DFT results

Zr5AlPb2 in I4/mcm, (101) surface, 7.4 Å film / r2SCAN / surface energy γ: 1.60 J/m²
TaV3Pd4 in I4mm / PET-OMat-S (machine-learned potential) / cell volume per atom: 15.0 Å3/atom
tetragonal beryllium diphosphide (BeP2) in P4_12_12, (001) facet, 12.7 Å film / PBEsol / electron affinity χ: 4.18 eV
tetragonal CaYPt2(110) surface in P4/mmm, 12.2 Å film / MS-PBEl (remark: doubtful) / density of states within about 0.2 eV of the Fermi energy: 0.533 states/eV per atom
orthorhombic MgScPt(001) surface in Pnma, 8.3 Å film / r2SCAN+SOC / WF: 3.41 eV
trigonal TiMo3S7Te in P3m1 / rVV10 / density of states within about 0.4 eV of the Fermi energy: 0.253 states/eV per atom / electron spin polarization in an energy window around E_F: 19.55 % / highest spin moment of any atom: 0.417 μB
tetragonal HfIrRh2 in P4/mmm, Pt_Rh center, 1 in 16 / r2SCAN+rVV10 / density of states within about 0.4 eV of the Fermi energy: 0.758 states/eV per atom
monoclinic LiAuP2(010) surface in C2/m, 11.3 Å film / TM / WF: 4.82 eV
hexagonal V2IrC in P6_3/mmc / r2SCAN / lattice constant a: 2.840 Å / c-axis length: 13.04 Å
tetragonal Co5Pt2Pd in I4/mmm, Au_Co center (next to 6 Co, 2 Pd and 4 Pt), 1 in 20 / PBEsol / density of states within about 0.4 eV of the Fermi energy: 1.132 states/eV per atom / electron spin polarization in an energy window around E_F: -61.11 % / M_tot per cell: 38.84 μB / highest spin moment of any atom: 1.877 μB
rhombohedral LaIr2CoAl4 in R-3m, V_Al[0] center (13-fold site), 32-atom cell, from the pure elements / HSE06 (remark: doubtful: it includes the strain energy of another functional's geometry) / defect formation enthalpy ΔH_f: 4.07 eV
Hf2CSb in R-3m, P substituting for C, 1 in 7 / BEEF-vdW (remark: doubtful: it includes the strain energy of another functional's geometry) / substitution energy: 0.12 eV